parallel bilayer of GaSe-type GaTe in AbbA AbbA stacking, sites lettered from the bottom, anions in capitals | optB86b-vdW (remark: not checked against measurements; sensitive to the choice of valence shells) | energy relative to AbbA BccB stacking: 90.35 meV per unit cell | interlayer spacing between the facing atomic planes: 4.210 Å
clean AlN(10-10), C atom (in C2H5; bonded to 2 H and C, and to Al of the surface) of reacted GaEt3 (split into C4H10Ga (on Al and N) and C2H5 (on Al)), coverage 1.08 per nm² | r2SCAN ΔSCF on r2SCAN+rVV10 geometries (remark: its lab check passed, but had no case like this; other products may be lower) | core-level C 1s binding energy (from the vacuum level of the adsorbate-free surface, calibrated to one measured line): 287.71 eV